First-principles data

r2SCAN+rVV10 gives rhombohedral Ge2STe (space group R3m) (P = 4 GPa) a dilatation ΔV/V of -8.108 %.